Calculated properties

Compound  Symmetry  Case  Theory  Remark  Result
Cl substituting for Si at the Σ3 (112)[1-10] symmetric tilt grain boundary in fluorite CoSi2  -  0.96 solute atoms per nm²  RPBE  not checked against measurements  segregation energy from the same sort of site in bulk CoSi<sub>2</sub> (negative if bound) at the most stable site -1.09 eV
short-circuited WN(0001)/HfO<sub>2</sub>(111)/WN(0001) capacitor with a polar Pca2_1 film and N-terminated electrodes  -  thickness 6 cation planes, NiAs-structured WN strained in plane to the ferroelectric, atomically sharp interfaces, monodomain, polarization with respect to the cubic fluorite phase  r2SCAN+rVV10  not checked against measurements; the electrode is strained by up to 5.0%; an electrode reconstructed  normalized out-of-plane polarization P/P<sub>bulk</sub> in the middle of the film 122 %
4H-SiC  P6<sub>3</sub>mc, hexagonal  substitutional chlorine impurity at the carbon site, 4H polytype, charge 0, spin 1/2, on the hexagonal site of C, about Cs symmetry, nucleus: C with 4 Si at 1.88 to 1.89 Å, 4.38 Å from the atom with the most spin  r2SCAN on HSE06 geometries  -  atomic spin population (Voronoi partitioning) 0.017 electrons
bare W(110) surface  -  TiCl4 adsorbed, A = 1.13 nm² per cell  transition-state theory on optB88-vdW//r2SCAN+rVV10  not checked against measurements  Arrhenius E<sub>des</sub> for intact molecular desorption at 250 °C 3.21 eV; lg(k<sub>des</sub>/s⁻¹), molecular desorption, T = 150 °C -20.9; lg(k<sub>des</sub>/s⁻¹), molecular desorption, T = 250 °C -13.6; lg(k<sub>des</sub>/s⁻¹), molecular desorption, T = 350 °C -8.6; lg(k<sub>des</sub>/s⁻¹), molecular desorption, T = 450 °C -5.1
bare Ru(0001) surface  -  reaction MeSH → CH3S* + H* (by C-H scission; MeSH = methanethiol), A = 1.01 nm² per cell  optB88-vdW//r2SCAN+rVV10  not checked against measurements  energy change from isolated reactants to adsorbed products, surface annealed -1.61 eV
Be-substituted InGaZnO<sub>4</sub> (R3m, 11.1% of the Zn sublattice, 1.4×10²¹ cm⁻³)  -  crystal with separate Ga and Zn layers, neutral dopants in a periodic supercell, undoped r2SCAN lattice parameters, without SOC  TASK on r2SCAN geometries  not checked against measurements  free-carrier-to-dopant ratio n<sub>free</sub>/N<sub>dop</sub> (carriers in host bands) 0.00
amorphous TiO2 with 4.1 OH per nm²  -  tricarbonyl(trimethylenemethane)ruthenium adsorbed on a full inhibitor layer of pyridine (bound by pyridine + H* → C5H6N*; 1.4 per nm²), 1.46 nm² cell  rev-vdW-DF2//r2SCAN+rVV10  not checked against measurements; one patch of a glass that a learned potential made; the reference layer relaxed to a lower form  adsorption energy for molecular (undissociated) adsorption, negative if favourable -0.61 eV
clean C54-TiSi<sub>2</sub>(001) slab  -  intact adsorbed HF, surface coverage 0.64 nm⁻²  r2SCAN on r2SCAN+rVV10 geometries  the thin slab distorts; the surface is metastable, as it has a lower form  work function (WF) of the surface with the adsorbed species 3.81 eV
an isolated pair of neutral Co and Os atoms  -  lowest electronic state found, spin-unrestricted  scalar-relativistic r2SCAN  -  expectation value of S² at a separation of 0.35 Å 0.75; expectation value of S² at a separation of 0.4 Å 0.75; expectation value of S² at a separation of 0.45 Å 3.76; expectation value of S² at a separation of 0.5 Å 3.76; expectation value of S² at a separation of 0.6 Å 3.76; expectation value of S² at a separation of 0.7 Å 3.84
a-Si<sub>3</sub>N<sub>4</sub> with an areal density of 4.3 per nm² for NH<sub>2</sub> and 4.3 per nm² for NH  -  reaction N-H* + Ru(tmm)(CO)3 → N-Ru(CO)3(tmm·H)* (Ru(tmm)(CO)3 = tricarbonyl(trimethylenemethane)ruthenium) at a full inhibitor layer of butyltrihydroxysilane (bound by Si(nBu)(OH)3 + NH2* → SiC4H11O3* + NH3; 3.4 per nm²), A = 1.16 nm² per cell  rev-vdW-DF2//r2SCAN+rVV10  not checked against measurements; from a constrained structure, not a true saddle; its edge-sharing tetrahedra may be unusually reactive; one patch of a glass that a learned potential made; the slab has a lower form  transition-state energy referenced to the reactants at infinite separation 4.11 eV; activation energy from the adsorbed state 4.58 eV; shift of the transition-state energy by the inhibitor, inhibited less uninhibited surface, each at its best site 3.73 eV
In-Ga-Zn oxide (amorphous, 1:1:4 metal atomic ratio)  -  O atom (bonded to 1 In, 1 Ga and 2 Zn; 2.90 Å from the defect) at interstitial H (charge +1; as a hydroxyl; nearest metals Zn at 2.3 Å, Ga at 2.5 Å, Zn at 2.5 Å, In at 2.6 Å and Zn at 2.9 Å)  r2SCAN  such values missed their lab check; a learned potential made the glass; includes a lasting rearrangement of the glass  ¹⁷O quadrupolar coupling constant C_Q -3.23 MHz; EFG asymmetry parameter η 0.17
LuNi4B  P6/mmm  averaged over orientations, single crystal with fully diffuse surfaces  r2SCAN + a Boltzmann size-effect model  not checked against measurements; its bulk resistivity comes from a calculation that missed its lab check  resistivity at 295 K for a film thickness of 5 nm 39.9 uOhm cm; resistivity at 295 K for a film thickness of 10 nm 30.5 uOhm cm; resistivity at 295 K for a film thickness of 20 nm 25.5 uOhm cm; resistivity at 295 K for a film thickness of 50 nm 22.6 uOhm cm